{"compound": "Bi3As5Te6", "space_group": "#6", "system": "+2% isotropic strain within the (001) plane", "method": "DFT-HSE06", "calculated band gap [eV]": 0.00}